When SrPd2AsP (space group I4mm) is calculated with PET-MAD-S 1.6 (machine-learned potential), the lowest Γ-point phonon frequency excluding acoustic modes (imaginary reported as negative) is 56.51 cm-1.
When rhombohedral PtTe (space group R-3m) (+2% biaxial strain in (0001), no Poisson relaxation) is calculated with PBE+D3(BJ) (remark: doubtful), the ΔE vs. the undeformed cell is 11.73 meV/atom.